Computed values

| crystal | space group | case | method | remark | result |
|---|---|---|---|---|---|
| alpha-arsenic tritelluride | - | Mg atom occupying an As lattice site, on the 4i site with 6 Te neighbours at a mean 2.88 Å, with the pure elements as reservoirs | HSE06 | not checked against measurements | formation energy ΔE_f with the Fermi level at the center of the bandgap -1.82 eV; preferred defect charge q with the electron chemical potential at mid-gap -1 e; defect formation energy ΔH_D,q (q = -1, E_F = E_V) -1.44 eV |
| gaseous Zn(C10H22N2)Cl2 (C10H22N2 has SMILES CN(C)C1CCCCC1N(C)C) | - | from the crystal with space group P21/c, 4 formula units per primitive cell, an ordered model of a disordered crystal | rev-vdW-DF2 | - | dipole moment μ 9.55 D; ⟨Zn–Cl⟩ 2.196 Å; ⟨Zn–N⟩ 2.160 Å |
| dissociation step *N2 → 2 *N on the (110) facet of IrAl terminated by both Al and Ir | - | - | harmonic transition-state theory on rev-vdW-DF2 | this method missed its lab check on barriers; a much lower path may exist | log10 of the forward rate coefficient in s⁻¹ at 200 °C -18.2; log10 of the forward rate coefficient in s⁻¹ at 300 °C -13.0; log10 of the forward rate coefficient in s⁻¹ at 400 °C -9.3; log10 of the reverse reaction rate per site in s⁻¹ at unit coverages and 300 °C -6.1; log10 of the reaction probability per gas-surface collision at 300 °C -23.7 |
| gaseous Mn(allyl)2⁻ | - | anion of: bis(allyl)manganese | ωB97M-V//ωB97X-D3(BJ) | a ground state's spin is unsure | 2S+1 (ground state) 5 |
| clean CoSi2(111) with the surface stacking sequence Si/Co/Si | - | Cl atom (in Cl3Zr; bonded to Zr) of reacted ZrCl4 (split into Cl3Zr (on Co and Si) and Cl (on Co and Si)), coverage 0.91 per nm² | RPBE ΔSCF on r2SCAN+rVV10 geometries | its lab check passed, but had no case like this; other products may be lower | Cl 2p3/2 XPS peak position on a Fermi-referenced binding-energy scale calibrated with one measured line 198.14 eV |
| bare Ru(0001) | - | tetrakis(ethylmethylamido)hafnium adsorbed on a full inhibitor layer of acetylacetone (enol) (bound by Hacac → C5H7O2* + ½ H2; 2.5 per nm²), 1.57 nm² cell | transition-state theory on rev-vdW-DF2//r2SCAN+rVV10 | not checked against measurements; with estimated vibrations | Arrhenius activation energy E_a,des for desorption of the intact molecule, T = 250 °C 0.88 eV; log10 of the first-order rate constant for molecular desorption in s⁻¹ at 150 °C 9.9; log10 of the first-order rate constant for molecular desorption in s⁻¹ at 250 °C 12.0 |
| gas-phase dissociative electron attachment e⁻ + AsMe2(iPr) → AsMe2⁻ + iPr | - | - | CCSD(T)//ωB97X-D3(BJ) | not checked against measurements | 0 K thermochemical threshold energy 1.89 eV |
| w-GaN with 8.33% As on the anion sublattice | - | stress-free, Ga48N44As4 cell | HSE06 | not checked against measurements | lattice constant a 3.250 Å; c 5.286 Å |
| gaseous RuI(CO)3 | - | name: tricarbonyliodoruthenium | ωB97M-V//ωB97X-D3(BJ) | - | 2S+1 (ground state) 2 |
| monoclinic hafnia | - | Al-N pair (Al(Hf)–N(O)), charge +3, spin 1/2, on the O site with 3 Hf at a mean 2.08 Å, about C1 symmetry, nucleus: Hf with 7 O at 2.02 to 2.38 Å, 3.36 Å from the atom with the most spin | PBEsol on HSE06 geometries | the isotropic part lacks core polarization | ¹⁷⁷Hf Fermi contact hyperfine interaction 8.16 MHz; axial part (A∥ − A_iso)/2 of the ¹⁷⁷Hf hyperfine tensor 1.01 MHz |
| wurtzite GaN with Zn on 8.33% of the cation sites and Si on 8.33% of the cation sites | - | (0001) film at +2% biaxial strain, one quasi-random Ga40Zn4Si4N48 cell | LDA | not checked against measurements | lattice constant a 3.201 Å; c 5.071 Å |
| gas-phase dissociation MeCN⁺ → CMe⁺ + N | - | parent molecule: acetonitrile | ωB97M-V//ωB97X-D3(BJ) | not checked against measurements | dissociation energy at 0 K 5.69 eV |
| Sm-substituted polar orthorhombic HfO2 with Sm on 6.25% of cation sites and 1.56% of the O sites vacant to compensate it | - | stress-free, one quasi-random Hf30Sm2O63 cell | LDA | not checked against measurements | lattice constant a 5.203 Å; b-axis lattice constant 4.998 Å; c 5.032 Å |
| single Ca atom on suspended single-layer GaSe with one V_Se in the top face | - | where it lands from above, in a periodic sheet of 63 atoms | HSE06+rVV10 on r2SCAN+rVV10 geometries | - | HOMO level, with the atom-side vacuum level as zero -4.80 eV; E_LUMO − E_vac (atom side) -3.06 eV |
| 4H-silicon carbide | No. 186 | Nb atom occupying a C lattice site, 4H polytype, quasi-cubic (k) C site, charge +2, 1 unpaired electron, Nb relaxed off the site, no free-carrier scattering, averaged over directions | PBEsol (partly with r2SCAN force constants) + T-matrix and Boltzmann transport | the same calculation in r2SCAN missed its lab check on dopants that give free carriers; the defect's scattering is probably a little low; leaves out scattering by the defect's spin or reorientation; rough, as it's largely extrapolated to long waves; from a small supercell, whose images affect the defect strongly | lattice thermal conductivity at 300 K for a defect concentration of 1 × 10²¹ cm⁻³ 45.5 W/(m·K) |
| the transition state of the gas-phase ligand exchange MoO2Br2 + SiCl4 → MoO2BrCl + SiBrCl3 | - | singlet path | ωB97X-D3(BJ) | - | d(Si–Br) of the forming bond 2.46 Å; Mayer bond order of the incipient Si···Br bond 0.69 |
| β-Si3N4(0001) with 6.0 NH2 and 6.0 NH per nm² | - | band of the scissor of NH2 bonded to Hf and Si (mixed with the scissor of NH2 bonded to Hf; 4 modes per cell) at the reacting site after the step N-HfCl3* + NH3 → N-HfCl2(NH2)* + HCl (earlier: HfCl4 binds at N-H and loses Cl as HCl), 1.5 nm² cell | r2SCAN+rVV10 | not checked against measurements; the product may have lower forms | integrated IR absorption intensity per cell, polarised along the surface normal 35 km/mol |
| isolated system of one neutral chromium atom and one neutral arsenic atom | - | lowest electronic state found, the interaction energy over the bare nuclei's repulsion | scalar-relativistic r2SCAN | not checked against measurements | screening function Φ(R = 1.2 Å) 0.00442; screening function Φ(R = 1.3 Å) 0.00303; screening function Φ(R = 1.4 Å) 0.00203; screening function Φ(R = 1.5 Å) 0.00127; screening function Φ(R = 1.6 Å) 0.000725; screening function Φ(R = 1.8 Å) 6.53e-05 |
| OH on bare, buckled-dimer Si0.5Ge0.5(100) with p(2×2) periodicity | - | coverage 0.82 per nm², intact | r2SCAN+rVV10 | one random arrangement of the alloy | q_ads (Bader, net) -0.84 e; vacuum level shift upon adsorption -0.09 eV; unsigned net spin moment of the adsorbate by Hirshfeld population analysis 0.00 Bohr magnetons |
| isolated system of one neutral cobalt atom and one neutral tantalum atom | - | lowest electronic state found, head-on collision, by centre-of-mass energy | scalar-relativistic r2SCAN | not checked against measurements | distance of closest approach at 300 eV 0.840 Å; distance of closest approach at 1000 eV 0.639 Å; distance of closest approach at 3000 eV 0.4647 Å |
| the reaction SiH2OCH(CH3)2* → SiHOCH(CH3)2* + H* on C49-TiSi2(021) | - | - | non-spin-polarized r2SCAN+rVV10//rev-vdW-DF2 in VASP | the same calculation in rev-vdW-DF2 missed its lab check; these minima needn't be the lowest | forward barrier height from the neighbouring reactant-side minimum to the transition state 0.539 eV; reverse barrier from the local minimum just after the transition state 0.052 eV |
| one F dopant at a first-layer Cu lattice site of the Cu(111) slab | - | F relaxes off the site | BEEF-vdW on rescaled rev-vdW-DF2 geometries | the same calculation in rev-vdW-DF2 missed its lab check on pure metals | reaction energy for substituting F for Cu, consuming HF(g) and yielding ½ H2(g) and Cu(s) 0.18 eV; impurity segregation energy, E(this site) − E(same site type 4.1 Å deep) -1.47 eV |
| Si-H cleavage by HF2⁻(aq) in Si(SiH3)(OH)2-H (cluster model for Si) | - | 3 further explicit waters, etchant at 1 mol/L, associative path | ωB97M-V/SMD//B3LYP-D4 | this method missed its lab check | electronic energy of the entrance-channel complex relative to the separated-reactant asymptote -50.7 kJ/mol; ΔE‡_el (separated reactants → TS1, Si-F bond formation) -13.1 kJ/mol; electronic energy ΔE of the addition intermediate referenced to the free reactants -42.6 kJ/mol; E_el(TS2, Si–H breaking and H transfer) − E_el(separated reactants) -8.2 kJ/mol; E_el(product complex) − E_el(separated reactants) -126.6 kJ/mol |
| amorphous In-Ga-Zn oxide (In:Ga:Zn = 3:1:2) | - | O atom (bonded to 3 In and 1 Zn at 2.06 to 2.30 Å), defect-free, quenched sample 3 | r2SCAN with semicore states | such values missed their lab check; a learned potential made the glass; the sign means little, as η is near 1 | oxygen-17 quadrupolar coupling C_Q -2.79 MHz |
| Ir(CF3C(O)CC(CF3)O) adsorbed on Ir(211) | - | - | rev-vdW-DF2 | - | total net Bader charge summed over the adsorbate atoms -0.56 e; work function shift on adsorption at 1 adsorbate per 1.82 nm² 0.14 eV; highest harmonic wavenumber of the adsorbate 1410 cm^-1 |
| ferroelectric LN | No. 161 | P interstitial defect, with the pure elements as reservoirs | rev-vdW-DF2 with HSE06 band edges | a lower state may be missing; an unsure finite-size correction; not checked against measurements | formation energy ΔE_f with the Fermi level at the center of the bandgap -2.40 eV; preferred defect charge q with the electron chemical potential at mid-gap 5 e |
| amorphous InGaZnO4 with a low mass density of 5.53 g cm⁻³ | - | O atom (bonded to 3 In; to 4 In without the defect; 2.52 Å from the defect) at an O vacancy holding two H (charge 0; as two H on metals; the missing O was bonded to 3 In and 1 Ga; nearest metals Ga at 1.9 Å, In at 2.3 Å, In at 2.4 Å, In at 2.8 Å and In at 3.6 Å) | r2SCAN | such values missed their lab check; a learned potential made the glass; includes a lasting rearrangement of the glass | oxygen-17 quadrupolar coupling C_Q -4.15 MHz; quadrupolar asymmetry parameter η_Q 0.85 |
| Dy-doped wurtzite AlN with Dy on 25% of cation sites | - | stress-free, one quasi-random Al36Dy12N48 cell | r2SCAN+rVV10 | this method missed its lab check | electromechanical coupling coefficient k_t² 10.3 % |
| the gas-phase oxidative addition Ru(PhEt) + CH3OH → RuH(CH3O)(PhEt) | - | PhEt: ethylbenzene | ωB97M-V//ωB97X-D3(BJ) (ωB97X-V for some structures) | this method missed its lab check on transition metals' reaction enthalpies | enthalpy change from reactants to products at 298 K -150.3 kJ/mol; reaction Gibbs free energy (T = 100 °C, p = 1 bar) -83.3 kJ/mol; reaction Gibbs free energy (T = 200 °C, p = 1 bar) -64.6 kJ/mol; reaction Gibbs free energy (T = 300 °C, p = 1 bar) -46.0 kJ/mol; reaction Gibbs free energy (T = 400 °C, p = 1 bar) -27.4 kJ/mol |
| Gd-doped wurtzite AlN with Gd on 33.3% of cation sites | - | (0001) film at +2% biaxial strain, one quasi-random Al32Gd16N48 cell, single domain | LDA | the same calculation in r2SCAN+rVV10 missed its lab check | d33,f along the film normal 11.22 pm/V |
| rock-salt polymorph of MgO | - | (111) film clamped to the lattice of NbN, space group R-3m | HSE06 on r2SCAN+rVV10 geometries | not checked against measurements | calculated band gap 5.4 eV |
| gas-phase dissociative ionization e⁻ + PMe2(NCO) → PMe2⁺ + NCO + 2 e⁻ | - | - | ωB97M-V//ωB97X-D3(BJ) | not checked against measurements | 0 K thermochemical threshold energy 11.67 eV |